| Compound | Symmetry | Functional | Remark | Directional harmonic mean hole mass ⟨1/m$_{h}$*⟩⁻¹ [m_e] |
|---|---|---|---|---|
| Ag$_{2}$HgSnS$_{2}$TeSe | P1, #1 | HLE17 | doubtful | 0.262 |